Calculated properties

The complex formed by Mg substituting for Si and the Li interstitial in quartz (O<sub>2</sub>Si) (space group P3<sub>2</sub>21, no. 154) (charge 0, spin 1/2, about C1 symmetry, nucleus: Si with 4 O at 1.59 to 1.67 Å, 1.67 Å from the atom with the most spin) was studied in DD-PBE0 on HSE06 geometries (remark: the isotropic part lacks core polarization), where its ²⁹Si Fermi contact term equals 35.4 MHz and its ²⁹Si anisotropic HFCC A<sub>aniso</sub> (A∥ = A<sub>iso</sub> + 2A_aniso) equals -0.77 MHz.
Within DFT-HSE06, the complex formed by B substituting for C and Ge substituting for Si in 4H-CSi (4H polytype, charge +1, spin 1, on the hexagonal site of Si and the quasi-cubic site of C, about C1 symmetry, nucleus: Si with 3 C at 1.87 to 1.89 Å and 1 B at 1.99 Å, 1.99 Å from the atom with the most spin) (remark: the ground state is unsure; the isotropic part lacks core polarization) is found to have a ²⁹Si Fermi contact term of 7.79 MHz and a ²⁹Si anisotropic HFCC A<sub>aniso</sub> (A∥ = A<sub>iso</sub> + 2A_aniso) of -9.16 MHz.
Within DD-PBE0 on HSE06 geometries, the complex formed by Hf substituting for Si and P substituting for Si in β-N<sub>4</sub>Si<sub>3</sub> (space group P6<sub>3</sub>/m, no. 176) (charge 0, spin 1/2, about C1 symmetry, nucleus: Si with 4 N at 1.72 to 1.78 Å, 2.88 Å from the atom with the most spin) (remark: this charge is never the stable one; the isotropic part lacks core polarization) is found to have a ²⁹Si Fermi contact term of -8.98 MHz and a ²⁹Si anisotropic HFCC A<sub>aniso</sub> (A∥ = A<sub>iso</sub> + 2A_aniso) of -10.3 MHz.
The complex formed by substitutional Bi and substitutional S in c-Si (charge 0, spin 1/2, about Cs symmetry, nucleus: Si with 4 Si at 2.36 to 2.37 Å, 5.87 Å from the atom with the most spin, mean of 2 alike) was studied in DD-PBE0 on HSE06 geometries (remark: probably depends on the cell's size; the isotropic part lacks core polarization), where its ²⁹Si Fermi contact term equals -19.8 MHz and its ²⁹Si anisotropic HFCC A<sub>aniso</sub> (A∥ = A<sub>iso</sub> + 2A_aniso) equals -0.45 MHz.
The complex formed by Al substituting for Hf and Si substituting for Hf in HfO<sub>4</sub>Zr (space group Pc, no. 7) (polar orthorhombic phase, Hf and Zr in alternate (001) planes, charge 0, spin 1/2, about C1 symmetry, nucleus: Si with 4 O at 1.67 to 1.70 Å, part of the defect, 2.86 Å from the atom with the most spin) was studied in PBEsol on HSE06 geometries (remark: a lower, rearranged state exists; the isotropic part lacks core polarization), where its ²⁹Si Fermi contact term equals 1.72 MHz and its ²⁹Si anisotropic HFCC A<sub>aniso</sub> (A∥ = A<sub>iso</sub> + 2A_aniso) equals -0.40 MHz.
Within PBEsol on HSE06 geometries, Zn substituting for Si in zinc blende GeSi (space group F-43m, no. 216) (an ordered alloy, charge 0, spin 1, about C3v symmetry, nucleus: Si with 4 Ge at 2.40 to 2.41 Å, 2.4 Å from the atom with the most spin, mean of 6 alike) (remark: probably depends on the cell's size; the isotropic part lacks core polarization) is found to have a ²⁹Si Fermi contact term of -2.00 MHz and a ²⁹Si anisotropic HFCC A<sub>aniso</sub> (A∥ = A<sub>iso</sub> + 2A_aniso) of -1.53 MHz.
The complex formed by B substituting for Si and O on the N site in sinoite (N<sub>2</sub>OSi<sub>2</sub>) (charge +1, spin 1/2, about C1 symmetry, nucleus: Si with 1 O at 1.61 Å and 3 N at 1.70 to 1.84 Å, 1.84 Å from the atom with the most spin) was studied in DD-PBE0 on HSE06 geometries (remark: the isotropic part lacks core polarization), where its ²⁹Si Fermi contact term equals 25.0 MHz and its ²⁹Si anisotropic HFCC A<sub>aniso</sub> (A∥ = A<sub>iso</sub> + 2A_aniso) equals 0.40 MHz.
Within DD-PBE0 on HSE06 geometries, Ti substituting for Hf in HfO<sub>4</sub>Si (space group I4<sub>1</sub>/amd, no. 141) (charge -2, spin 1, about Cs symmetry, nucleus: Si with 4 O at 1.60 to 1.64 Å, 3.66 Å from the atom with the most spin, mean of 2 alike) (remark: the isotropic part lacks core polarization) is found to have a ²⁹Si Fermi contact term of -1.86 MHz and a ²⁹Si anisotropic HFCC A<sub>aniso</sub> (A∥ = A<sub>iso</sub> + 2A_aniso) of 0.27 MHz.
Within DFT-HSE06, the complex formed by Si substituting for Hf and Si substituting for Hf in m-HfO<sub>2</sub> (charge -1, spin 1/2, about C1 symmetry, nucleus: Si with 4 O at 1.66 to 1.72 Å, part of the defect, 3.97 Å from the atom with the most spin) (remark: this charge is never the stable one; the isotropic part lacks core polarization) is found to have a ²⁹Si Fermi contact term of -4.54 MHz and a ²⁹Si anisotropic HFCC A<sub>aniso</sub> (A∥ = A<sub>iso</sub> + 2A_aniso) of 0.27 MHz.
Within DD-PBE0 on HSE06 geometries, the complex formed by an O vacancy defect and a Si vacancy defect in O<sub>4</sub>SiZr (space group I4<sub>1</sub>/amd, no. 141) (charge -3, spin 1/2, about Cs symmetry, nucleus: Si with 4 O at 1.63 to 1.64 Å, 2.93 Å from the atom with the most spin) (remark: the isotropic part lacks core polarization) is found to have a ²⁹Si Fermi contact term of -39.6 MHz and a ²⁹Si anisotropic HFCC A<sub>aniso</sub> (A∥ = A<sub>iso</sub> + 2A_aniso) of -0.60 MHz.